B11 TiAu (space group P4/nmm)
functional: HSE06 hybrid DFT
remark: doubtful: it includes the strain energy of another functional's geometry
ΔH_f: -0.43 eV/atom

AgAuIn4 (space group P-3m1), 4 + 4 superlattice
functional: HSE06 hybrid DFT
ΔH_f: -0.06 eV/atom

Cu3 Sn1 (space group #194)
functional: SCAN+rVV10
remark: doubtful: it includes the strain energy of another functional's geometry
ΔH_f: 0.00 eV/atom
experimental value: Cu3 Sn1 (ε): formation enthalpy -33 kJ/mol (298 K)

Ga4P2SbAs (space group Cm), 1 + 1 superlattice
functional: AM05
ΔH_f: -0.26 eV/atom

ordered RhAl0.5In0.5 (space group #166), SL with (m, n) = (4, 4)
functional: GGA-PBEsol
ΔH_f: -0.71 eV/atom

Mo1 Nb1 S4 (space group #160), SL with (m, n) = (2, 2)
functional: DFT-LDA
remark: doubtful: it includes the strain energy of another functional's geometry
ΔH_f: -1.25 eV/atom

S3 Ta1 Te1 (space group #40)
functional: r2SCAN meta-GGA
remark: doubtful: it includes the strain energy of another functional's geometry
ΔH_f: -0.59 eV/atom

Nb1 Ru4 V1 Zn2 (space group #123), SL with (m, n) = (2, 2)
functional: PET-MAD-S 1.6 (machine-learned potential)
ΔH_f: -0.30 eV/atom

O1 Sn2 Sr6 (space group #164)
functional: r2SCAN meta-GGA
ΔH_f: -1.11 eV/atom

Bi1 Cd2 Cs2 P1 (space group #99)
functional: revTPSS
remark: doubtful: it includes the strain energy of another functional's geometry
ΔH_f: -0.29 eV/atom

Co3Al (space group Fm-3m)
functional: MACE-MPA-0 (machine-learned potential)
ΔH_f: -0.21 eV/atom

Au1 Cd1 Cu2 Sc4 (space group #166)
functional: SevenNet-0 (machine-learned potential)
ΔH_f: -0.41 eV/atom